{"compound": "PbSn2Se3", "space_group": "P-3m1", "method": "DFT (PBEsol)", "minimum optical phonon frequency ω_min at the Γ point (imaginary modes negative) [cm⁻¹]": 41.64}